At the HSE06, as a correction to r2SCAN+U+rVV10 level, the (0001) facet of Ni2TiRe2TeO14 [P3] (remark: from the mean of two unlike faces) shows an ionisation potential at the HSE06 level of 9.90 eV and a depth of the HSE06 conduction band edge below the vacuum level at the most stable surface of 6.13 eV.

At the HSE06 hybrid DFT level, BeAl2SiAs4 [I-4] shows a calculated bandgap of 1.81 eV.

At the HSE06 hybrid DFT level, Na4Ca2GeSe2 [P-3m1] shows a calculated direct gap Eg^dir of 0.92 eV and a bandgap calculated with spin–orbit coupling (SOC) of 0.77 eV.

At the r2SCAN meta-GGA level, Lu6Y6Ni2CuGa3Ge6 [Pm] shows a mean atomic volume of 22.0 Å³ per atom.

According to r2SCAN meta-GGA, Sr7Ag24CuF48 [Pm] (remark: the magnetic order is undecided) has a total magnetic moment per atom of 0.04 Bohr magnetons per atom.

At the the study of adsorption in BEEF-vdW (on RPBE's structures) level, the (001) facet of Hf4N5 [I4/m] shows a BEEF-vdW error estimate for E_ads(H) of 0.23 eV, a BEEF-vdW ensemble spread in ΔE_ads(OH) of 0.32 eV and a BEEF-vdW error estimate for the adsorption energy of H relative to that of OH of 0.10 eV.

According to DFT-LDA, the (101) facet of Nb2N3 [Pnma] has a work function Φ of 5.43 eV.

According to HSE06 hybrid DFT, Zn5S3F4 [P2_12_12] has a calculated direct gap Eg^dir of 2.85 eV.

At the r2SCAN meta-GGA level, SrCe2O4 [R-3m] shows a calculated density of 6.29 g/cm^3, an energy relative to the most stable decomposition products of 29 meV per atom and an atomisation energy per atom of 6.45 eV/atom.

At the r2SCAN meta-GGA level, Ga2AlSe3 [P-3c1] shows a calculated density of 4.31 g/cm^3, an energy relative to the most stable decomposition products of 11 meV per atom and an atomisation energy per atom of 3.56 eV/atom.

According to r2SCAN+rVV10, CsAcTe2 [R-3m] has a calculated density of 5.59 g/cm^3, an energy relative to the most stable decomposition products of -110 meV per atom and an atomisation energy per atom of 4.17 eV/atom.

According to r2SCAN meta-GGA, the (01-15) facet of Al2SiO [R-3m] (remark: perhaps lowered by a distortion) has a specific surface energy of 1.20 J/m^2.

At the r2SCAN meta-GGA level, Cs2Li2SiO4 [P-1] shows a position of the hole polaron level relative to the valence band edge of 2.08 eV and a self-trapping energy for holes of 0.80 eV.

According to r2SCAN+U, the (100) facet of normal spinel MnGa2O4 has an ionization energy of 5.29 eV.

At the r2SCAN+D4 level, ThPaSe4 [P2/m] (ISPIN = 1) shows an E_f of -1.68 eV/atom.

At the r2SCAN meta-GGA level, the (012) facet of Gd2Pd2O7 [P2_1] (remark: may be polar) shows a specific surface energy of 1.39 J/m^2.